Computed values

[N12-SX] Cs2LuAgF6 in Fm-3m, (110) facet, 6.4-Å-thick slab: computed lowest direct bandgap = 4.134 eV
[HSE12] Ga3N2P in P3m1, (11-20) facet, 10.2-Å-thick slab: computed lowest direct bandgap = 1.258 eV
[r2SCAN] ilmenite-type ZnTiO3 in R-3: computed lowest direct bandgap = 3.505 eV; vs expt.: band gap = 3.1 eV
[PBEsol] Rb2NaIrBr6 in P-3m1, (10-10) surface, 12.7 Å film: computed lowest direct bandgap = 1.817 eV
[WC] Na2CrO4 in I-42m: computed lowest direct bandgap = 3.165 eV
[HSE06] AgP3O8 in C2/m, (110) surface, 8.2 Å film: computed lowest direct bandgap = 5.158 eV
[GW (G0W0@r2SCAN)] Rb2Te5 in C2/m: computed lowest direct bandgap = 1.516 eV
[SOGGA] InGa3PAs3 in R3m, (11-20) facet, 4.0-Å-thick slab: computed lowest direct bandgap = 1.774 eV
[PBEsol] RbHS in R3m, (11-20) facet, 12.9-Å-thick slab (remark: doubtful: this method may have relaxed the cell to another structure than the given one): computed lowest direct bandgap = 3.030 eV
[r2SCAN+D3(BJ)] HfSnSSe3 in Pm, two-dimensional structure, 1-layer (remark: doubtful: the gap is so narrow that the bands may be crossed or inverted): computed lowest direct bandgap = 0.922 eV
[HISS] KAuCdS2 in P2/c, (010) facet, 21.4-Å-thick slab: computed lowest direct bandgap = 3.562 eV
[LDA] Tl5InS4 in C2/m, sheet, 2 layers: computed lowest direct bandgap = 0.857 eV